{"formula": "gas-phase RuF3Cl fragmenting into RuF3 and atomic chlorine", "xc": "CCSD(T)//ωB97X-D3(BJ)", "remark": "not checked against measurements; some of this molecule's thresholds have a large triples correction; a ground state's spin is unsure", "bond dissociation energy at 0 K [eV]": 2.40}
{"formula": "gas-phase dissociation GeMe2(vinyl) → GeMe(vinyl) + CH3", "xc": "r²SCAN-D4//ωB97X-D3(BJ)", "remark": "not checked against measurements", "bond dissociation energy at 0 K [eV]": 2.01}
{"formula": "the gas-phase dissociation 4-MeOC6H4NH2 → C7H8NO (SMILES COc1ccc([NH])cc1) + H", "case": "parent molecule: 4-methoxyaniline", "xc": "r²SCAN-D4//ωB97X-D3(BJ)", "remark": "not checked against measurements", "bond dissociation energy at 0 K [eV]": 3.53}
{"formula": "gas-phase dissociation ZrF4(py) → ZrF4 + pyridine", "case": "py: pyridine", "xc": "PBE0-D3(BJ)//ωB97X-D3(BJ)", "remark": "not checked against measurements", "bond dissociation energy at 0 K [eV]": 1.01}
{"formula": "the gas-phase dissociation NiF(acac) → NiF + acac", "case": "acac: acetylacetonato", "xc": "r²SCAN-D4//ωB97X-D3(BJ)", "remark": "not checked against measurements; an electronic state is unsure", "bond dissociation energy at 0 K [eV]": 4.53}
{"formula": "the gas-phase dissociation IrCl3Br → IrCl3 + Br", "xc": "r²SCAN-D4//ωB97X-D3(BJ)", "remark": "not checked against measurements; a ground state's spin is unsure", "bond dissociation energy at 0 K [eV]": 2.15}
{"formula": "gas-phase CoOBr2 fragmenting into CoOBr and atomic bromine", "xc": "r²SCAN-D4//ωB97X-D3(BJ)", "remark": "not checked against measurements; the double hybrid and the other functionals disagree", "bond dissociation energy at 0 K [eV]": 1.99}
{"formula": "Rh(CO)(N2) → Rh(CO) + N2 (gas phase)", "xc": "ωB97M-V//ωB97X-D3(BJ)", "remark": "not checked against measurements", "bond dissociation energy at 0 K [eV]": 0.72}
{"formula": "SbBr2(NH2) → SbBr2 + NH2 (gas phase)", "xc": "PBE0-D3(BJ)//ωB97X-D3(BJ)", "remark": "not checked against measurements", "bond dissociation energy at 0 K [eV]": 2.70}
{"formula": "the gas-phase dissociation Mg(OH)2 → Mg(OH) + OH", "xc": "B2GP-PLYP-D3(BJ)//ωB97X-D3(BJ)", "remark": "not checked against measurements", "bond dissociation energy at 0 K [eV]": 4.62}
{"formula": "MoCl(OH) → MoCl + OH (gas phase)", "xc": "PBE0-D3(BJ)//ωB97X-D3(BJ)", "remark": "not checked against measurements", "bond dissociation energy at 0 K [eV]": 3.93}
{"formula": "gas-phase SbOBr3 fragmenting into SbOBr2 and atomic bromine", "xc": "B2GP-PLYP-D3(BJ)//ωB97X-D3(BJ)", "remark": "not checked against measurements", "bond dissociation energy at 0 K [eV]": 2.33}
{"formula": "gas-phase dissociation MoO(OEt) → MoO + OEt", "xc": "PBE0-D3(BJ)//ωB97X-D3(BJ)", "remark": "not checked against measurements; a structure keeps a stray imaginary mode", "bond dissociation energy at 0 K [eV]": 4.32}
{"formula": "gas-phase dissociation Ru(MeCp)(dmpd) → Ru(MeCp) + dmpd", "case": "dmpd: 2,4-dimethylpentadienyl", "xc": "B2GP-PLYP-D3(BJ)//ωB97X-D3(BJ)", "remark": "not checked against measurements; spin-contaminated", "bond dissociation energy at 0 K [eV]": 5.69}
{"formula": "gas-phase ScCl2 fragmenting into ScCl and atomic chlorine", "xc": "CCSD(T)//ωB97X-D3(BJ)", "remark": "not checked against measurements; a ground state's spin is unsure", "bond dissociation energy at 0 K [eV]": 4.82}
{"formula": "Re(OH)2 → Re(OH) + OH (gas phase)", "xc": "B2GP-PLYP-D3(BJ)//ωB97X-D3(BJ)", "remark": "not checked against measurements; a ground state's spin is unsure", "bond dissociation energy at 0 K [eV]": 4.59}